Simulation summary

DFT-r2SCAN run on BaLa4Al3Si7 [P-6m2] finished: density = 4.60 g/cm³, energy above competing phases = 41 meV/atom, cohesive energy = 4.72 eV/atom, states at Fermi level = 0.46 per eV per atom
r2SCAN+rVV10 run on Bi2GaTiVO9 [No. 8] finished: density = 7.08 g/cm³, energy above competing phases = 116 meV/atom, cohesive energy = 5.30 eV/atom
DFT-PBEsol run on Hf2Zr2C3Bi2 [No. 164] finished: density = 10.39 g/cm³, energy above competing phases = -14 meV/atom, states at Fermi level = 0.17 per eV per atom
DFT-r2SCAN run on TlHf4Zr2N7 [No. 166] finished: density = 10.67 g/cm³, cohesive energy = 6.86 eV/atom, states at Fermi level = 0.177 per eV per atom